crystal & symmetry & case & theory & remark & result & lab value \\
\hline
tetragonal silver indium telluride (AgInTe2) & I-42d & -0.8% biaxial strain in the (100) plane & HSE06 & - & computed direct band gap 0.987 eV; E_strain 0.589 meV/atom; ⟨σ∥⟩ (tension positive) -0.348 GPa & unstrained AgInTe2 (I-42d): smallest direct gap 1.12 eV (300 K, absorption) \\
ZrS2 & R-3m & +0.5% biaxial strain in the (0001) plane & r2SCAN+D3(BJ) & - & computed direct band gap 1.762 eV & - \\
tetragonal MgYScAu2 & I-4m2 & - & HSE06 & - & density of states N(E) averaged over approximately EF ± 0.2 eV 0.668 states/eV per atom & - \\
CsPdBr3 & C2/m & - & rSCAN & doubtful: it includes the strain energy of another functional's geometry & E_f -1.16 eV per atom & - \\